According to DFT (PBEsol), Ti2Cr in I4/mmm has an average DOS within approximately ±0.2 eV of the Fermi level of 1.747 states/eV per atom and an average vF of 2.435 10⁵ m/s.
According to hybrid DFT (HSE06), the RhPt3In (001) surface in Cmcm (3.9-Å-thick slab) has an average DOS within approximately ±0.2 eV of the Fermi level of 0.718 states/eV per atom.
At the DFT (r2SCAN) level, the HfZr2Co3 (10-10) surface in P-3m1 (11.5-Å-thick slab) shows an average DOS within approximately ±0.2 eV of the Fermi level of 0.565 states/eV per atom, an electron spin polarization in an energy window around EF of 25.92 % and a largest on-site spin moment of 1.532 Bohr magnetons.
At the r2SCAN+rVV10 level, the Co3Si (010) surface in Cmcm (11.0-Å-thick slab) shows an average DOS within approximately ±0.2 eV of the Fermi level of 0.618 states/eV per atom, an electron spin polarization in an energy window around EF of -42.97 % and a largest on-site spin moment of 1.982 Bohr magnetons.
According to DFT (r2SCAN), the LaSc2Rh9 (100) surface in C2/m (12.6-Å-thick slab) has an average DOS within approximately ±0.2 eV of the Fermi level of 0.918 states/eV per atom.
At the DFT (PBEsol) level, Sc4GaAlN2 in P-6m2 shows an average DOS within approximately ±0.2 eV of the Fermi level of 0.553 states/eV per atom, a Voigt–Reuss–Hill shear modulus of 79.69 GPa, a Young's modulus E in the Hill approximation of 193.9 GPa, an elastic stiffness constant C11 of 224.4 GPa, an elastic stiffness constant C12 of 63.85 GPa and an elastic stiffness constant C13 of 55.30 GPa.
At the DFT (r2SCAN) level, a (110) slab of Sc2Au3Ag (about 12 Å thick, with zinc in place of the outermost silver) shows an average DOS within approximately ±0.2 eV of the Fermi level of 0.478 states/eV per atom.
At the DFT (r2SCAN) level, the Hf4MoGe3 (101) surface in I4/mcm (7.0-Å-thick slab) shows an average DOS within approximately ±0.2 eV of the Fermi level of 0.657 states/eV per atom.